tetragonal Ga₂La₂OSc₂ in I4/mmm by r²SCAN -> average Bader volume per La atom 26.2 Å3, average Bader volume per Sc atom 11.8 Å3, average Bader volume per Ga atom 34.5 Å3, average Bader volume per O atom 12.7 Å3